Computed values

Crystal & Symmetry & Functional & Net magnetic moment [μB per atom] \\
\hline
MgNi4O5(O2)2 & P2/c & r²SCAN+U & 0.57 \\
GdRe4Si2 & Pnnm & r2SCAN & 0.00 \\
Ag2Zn2Cl7 & C2/m & r²SCAN+rVV10 & 0.00 \\
MnFe3Al & P21/c & r2SCAN & 2.17 \\
Sc12Ni6In & Im-3 & r2SCAN & 0.12 \\
Rb2VI4Br2 & C2/m & r²SCAN+U+rVV10 & 0.11 \\
V6CoGe & Pm-3 & r2SCAN & 0.00 \\
FeNi4Zn3 & P4/mmm & r2SCAN & 0.00 \\